crystal  space group  case  theory  remark  formation energy [eV]
Si3C  R-3m  neutral Si vacancy (next to 3 C), Si-rich case, periodic cell with 32 atoms  PBEsol  -  3.84
Mg2Zn5O7  R3m  neutral Li in an interstitial position, 42 atoms per supercell, pure elements as reference  r2SCAN+D4  -  -0.15
Sr2LaRuO6  R-3  neutral La-on-Sr antisite, 30 atoms per supercell, pure elements as reference  PBE  not the ground state; doubtful: it includes the strain energy of another functional's geometry  -1.54
ordered In0.5Ga0.375Al0.125N  P-4  neutral Ga vacancy (site 2 of 2), 32 atoms per supercell, pure elements as reference  r²SCAN  doubtful: it includes the strain energy of another functional's geometry  7.28
ordered Sn0.5Ge0.5Bi2Se2Te2  -  neutral Te vacancy (site 4 of 4) in a sheet, 28 atoms per supercell, pure elements as reference  PBEsol  -  1.77
MgS  P6_3mc  neutral Mg vacancy (site 2 of 4), Mg-rich case, periodic cell with 48 atoms  MACE-MPA-0+D3(BJ) (machine-learned potential)  -  5.98
KLaTe2  R-3m  neutral K interstitial, 28 atoms per supercell, pure elements as reference  PBE  -  1.07
BaHg  Pm-3m  neutral Ba vacancy, 32-atom cell, Hg-rich  PBEsol  doubtful: it includes the strain energy of another functional's geometry  1.76
ordered AlP0.8As0.2  I-4  neutral As vacancy, 40 atoms per supercell, pure elements as reference  PBEsol  doubtful: it includes the strain energy of another functional's geometry  4.26
ZrTi3Si8  C222  neutral Si-on-Ti antisite (site 1 of 2), 24-atom cell, from the pure elements  LDA  -  4.10
WMo3S8  Pmm2  neutral Mo interstitial, 24-atom cell, from the pure elements  SevenNet-0 (machine-learned potential)  doubtful: it includes the strain energy of another functional's geometry  1.38
Fe2CoNiB2  Fmm2  neutral C in an interstitial position, 36 atoms per supercell, pure elements as reference  PBEsol  -  3.20